Simulation summary

Formula & Method & Remark & Static dielectric constant \\
\hline
amorphous Ti62Hf38 oxide & r2SCAN & a learned potential made the glass & 23.3 \\
amorphous 65Al$_2$O$_3$·35Nb$_2$O$_5$ & r2SCAN & a learned potential made the glass & 13.1 \\
silicon strontium lanthanum oxynitride glass (Sr/(Si+Sr+La) = 0.19, La/(Si+Sr+La) = 0.1, N/(N+O) = 0.63) & r2SCAN & a learned potential made the glass & 11.5 \\
a-Hf$_{0.83}$Al$_{0.17}$O$_{1.775}$N$_{0.093}$ & r2SCAN & a learned potential made the glass & 18.3 \\
a-Si$_{0.87}$Al$_{0.08}$B$_{0.05}$O$_{0.85}$N$_{0.724}$ & r2SCAN & a learned potential made the glass & 6.27 \\
a-Si$_{0.81}$Ca$_{0.19}$O$_{0.905}$N$_{0.603}$ & r2SCAN & a learned potential made the glass & 8.28 \\
amorphous 39.7La$_2$O$_3$·19Nb$_2$O$_5$·33.3ZrO$_2$·7.9HfO$_2$ & r2SCAN & a learned potential made the glass & 24.5 \\
a-Si$_{0.34}$Hf$_{0.29}$Al$_{0.22}$La$_{0.15}$O$_{0.797}$N$_{0.679}$ & r2SCAN & a learned potential made the glass & 15.2 \\
a-Ge$_7$As$_{25}$Se$_{68}$ & r2SCAN & a learned potential made the glass & 9.22 \\
a-Hf$_{0.56}$Si$_{0.44}$O$_{1.106}$N$_{0.596}$ & r2SCAN & a learned potential made the glass & 12.8 \\
a-Sn$_5$Se$_{83}$S$_{12}$ & r2SCAN & a learned potential made the glass & 8.18 \\
amorphous 46.5Y$_2$O$_3$·42.5SrO·11La$_2$O$_3$ & r2SCAN & a learned potential made the glass & 17.1 \\
a-Ge$_{15}$As$_7$Se$_{78}$ & r2SCAN & a learned potential made the glass & 7.92 \\
amorphous 70.5HfO$_2$·24.2TiO$_2$·5.3Al$_2$O$_3$ & r2SCAN & a learned potential made the glass & 19.9 \\
amorphous 23.5In$_2$O$_3$·44.4ZnO·32.1SnO$_2$ & r2SCAN & a learned potential made the glass & 15.5 \\
amorphous Ge25Ga18As14Se43 & r2SCAN & a learned potential made the glass & 17.2 \\
amorphous 60.6MgO·21.2Y$_2$O$_3$·18.2HfO$_2$ & r2SCAN & a learned potential made the glass & 15.7 \\
a-Hf$_{0.9}$Al$_{0.1}$O$_{0.876}$N$_{0.716}$ & r2SCAN & a learned potential made the glass & 22.8 \\
amorphous Ge27Te39Se34 & r2SCAN & a learned potential made the glass & 14.0 \\
amorphous As25Se75 & r2SCAN & a learned potential made the glass & 9.41 \\
amorphous 40.8Al$_2$O$_3$·59.2SiO$_2$ & r2SCAN & a learned potential made the glass & 6.48 \\
a-Ge$_{26}$Te$_{31}$Se$_{43}$ & r2SCAN & a learned potential made the glass & 11.7 \\
amorphous 46.5In$_2$O$_3$·42.5SnO$_2$·11Ga$_2$O$_3$ & r2SCAN & a learned potential made the glass & 14.9 \\
amorphous In59Sn36Hf5 oxide & r2SCAN & a learned potential made the glass & 16.1 \\
amorphous In46Ga24Zn20Sn10 oxide & r2SCAN & a learned potential made the glass & 14.1 \\
a-Si$_{0.87}$Ca$_{0.13}$O$_{0.355}$N$_{1.01}$ & r2SCAN & a learned potential made the glass & 8.45 \\
amorphous 75SnO$_2$·25SiO$_2$ & r2SCAN & a learned potential made the glass & 12.6 \\
a-HfON$_{0.667}$ & r2SCAN & a learned potential made the glass & 25.5 \\
amorphous Ge33Se34Te21S12 & r2SCAN & a learned potential made the glass & 12.2 \\
a-Hf$_{0.6}$Ba$_{0.35}$Al$_{0.05}$O$_{1.285}$N$_{0.227}$ & r2SCAN & a learned potential made the glass & 16.2 \\
amorphous 53.8In$_2$O$_3$·46.2SnO$_2$ & r2SCAN & a learned potential made the glass & 15.2 \\
amorphous B56Al44 oxynitride with 28% N & r2SCAN & a learned potential made the glass & 6.63 \\